First-principles data

* single silver atom on the (111) face of iridium: RPBE (remark: the same calculation in r2SCAN+rVV10 missed its lab check on metal adatoms) E_ad, free-atom reference (negative for exothermic adsorption) -2.042 eV
* single Cu atom adsorbed on a pseudomorphic Rh bilayer on Ru(0001): PBEsol (remark: the same calculation in r2SCAN+rVV10 missed its lab check on metal adatoms; the added element's arrangement is assumed) E_ad, free-atom reference (negative for exothermic adsorption) -3.480 eV
* a single Cu adatom on Cu(100) with a quarter monolayer of Cl: PBEsol (remark: the same calculation in r2SCAN+rVV10 missed its lab check on metal adatoms; the added element's arrangement is assumed) E_ad, free-atom reference (negative for exothermic adsorption) -3.282 eV
* single adsorbed W atom on W(110) surface-alloyed with Ti to 25% of the top layer: r2SCAN+rVV10 (remark: this method missed its lab check on metal adatoms; the added element's arrangement is assumed) E_ad, free-atom reference (negative for exothermic adsorption) -6.904 eV